Calculations on the reaction MoO2(acac)* + H2 → MoHO2* + Hacac on amorphous Si3N4 with 4.3 NH2 and 4.3 NH per nm², carrying the product of N-H* + MoO2(acac)2 → N-MoO2(acac)* + Hacac (surface cell area 2.33 nm², p = 10 Pa) with transition-state theory on HSE06-D3(BJ)//r²SCAN+rVV10 (remark: not checked against measurements; its edge-sharing tetrahedra may be unusually reactive; one patch of a glass that a learned potential made; the precursor's own reaction is doubtful; the reference surface relaxed to a lower form; the slab has a lower form) yield an Arrhenius activation energy of the reaction from the adsorbed state at 250 °C of 1.40 eV, a log10 k_fwd (k_fwd in s⁻¹, adsorbed reactant) at 250 °C of -3.3, a log10 of the back-reaction rate constant in s⁻¹ at 250 °C of 9.3 and a log10 of the reactive sticking coefficient at 250 °C of -15.8.

With transition-state theory on HSE06-D3(BJ)//r²SCAN+rVV10, we obtain for the reaction N-H* + Ru(tmm)(CO)3 → N-Ru(CO)3(tmm·H)* (Ru(tmm)(CO)3 = tricarbonyl(trimethylenemethane)ruthenium) on α-cristobalite SiO2(101) with a surface NH2 density of 4.9 nm⁻² (surface cell area 1.63 nm², p = 10 Pa) (remark: r2SCAN+rVV10 missed its lab check on sticking probabilities; a lower path may exist; the slab has a lower form; the surface is metastable, as it has a lower form; with estimated vibrations) an Arrhenius activation energy of the reaction from the adsorbed state at 250 °C of 1.18 eV, a log10 k_fwd (k_fwd in s⁻¹, adsorbed reactant) at 250 °C of 1.0, a log10 of the back-reaction rate constant in s⁻¹ at 250 °C of 4.9 and a log10(forward TOF / s⁻¹) at 250 °C, without the back reaction of -7.0.

Calculations on the reaction HfCp(NMe2)3 → C11H22HfN3* + H* (by C-H scission; HfCp(NMe2)3 = (cyclopentadienyl)tris(dimethylamido)hafnium) at a full inhibitor layer of (dimethylamino)dimethyl(octyl)silane (bound by SiMe2(nOct)(NMe2) → SiC11H26N* + CH3*; 1.3 per nm²), less one molecule per cell, on bare W(110) surface (surface cell area 1.48 nm², p = 10 Pa) with transition-state theory on r²SCAN+rVV10 (remark: not checked against measurements; the inhibitors move aside, over an unknown barrier; with estimated vibrations) yield an Arrhenius activation energy of the reaction from the adsorbed state at 250 °C of 0.81 eV, a log10 of the prefactor of the reaction from the adsorbed state in s⁻¹ at 250 °C of 13.1, a log10 k_fwd (k_fwd in s⁻¹, adsorbed reactant) at 250 °C of 5.3, a log10 of the back-reaction rate constant in s⁻¹ at 250 °C of 0.7 and a log10 of the reactive sticking coefficient at 250 °C of 0.0.

With transition-state theory on r²SCAN+rVV10, we obtain for the reaction [C4H9O3P]H* + Hf(NMe2)4 → [C4H9O3P]Hf(NMe2)3* + HNMe2 (Hf(NMe2)4 = tetrakis(dimethylamido)hafnium) at a full inhibitor layer of butylphosphonic acid (bound by BuPO3H2 → PC4H10O3* + ½ H2; 5.4 per nm²) on bare Co(0001) surface (surface cell area 1.47 nm², p = 10 Pa) (remark: not checked against measurements; a structure isn't fully relaxed; from a constrained structure, not a true saddle; with estimated vibrations) an Arrhenius activation energy of the reaction from the adsorbed state at 250 °C of 3.88 eV, a log10 of the prefactor of the reaction from the adsorbed state in s⁻¹ at 250 °C of 9.9, a log10 k_fwd (k_fwd in s⁻¹, adsorbed reactant) at 250 °C of -27.5 and a log10 of the reactive sticking coefficient at 250 °C of -42.1.